Computed values

* helium–krypton neutral-atom pair in isolation, lowest electronic state found, positive if the Kr end is positive: scalar-relativistic r2SCAN dipole moment (0.7 Å apart) 2.59 D, dipole moment (0.8 Å apart) 1.25 D, dipole moment (0.9 Å apart) -0.55 D, dipole moment (1 Å apart) -3.68 D, dipole moment (1.1 Å apart) -2.69 D, dipole moment (1.2 Å apart) -2.04 D
* a-InGaZnO₄ obtained at a quenching rate of 3 K ps⁻¹, In atom (bonded to 6 O; 3.90 Å from the defect) (the lower in coupling of 2 such) at an O vacancy holding one H (charge -1; as H on metal; the missing O was bonded to 1 In, 1 Ga and 1 Zn; nearest metals In at 1.7 Å, Ga at 1.8 Å, Zn at 2.1 Å, Zn at 2.8 Å and Ga at 3.1 Å): LAK on r2SCAN geometries (remark: such values missed their lab check, which had only other elements; a learned potential made the glass; metals trap two of the electrons, and in HSE06 such forms are almost never as stable as charge +1) quadrupole coupling C_Q of ¹¹⁵In 150 MHz
* wurtzite GaN with Lu on 8.33% of the cation sites, (0001) film at +3% biaxial strain, one quasi-random Ga44Lu4N48 cell, single domain: r2SCAN+rVV10 (remark: not checked against measurements) elastic constant C11 285 GPa, elastic constant C12 98 GPa, elastic constant C13 95 GPa, elastic constant C33 289 GPa, elastic constant C44 95 GPa
* Σ83 (119)[1-10] symmetric tilt grain boundary in fluorite NiSi2: LAK + Landauer transport (remark: the same calculation in r2SCAN missed its lab check on pure metals' clean boundaries) specific resistance 4.74 fΩ m², mean electron reflection probability 70.3 %, Landauer conductance per area 0.1483 ×10¹⁵ S/m²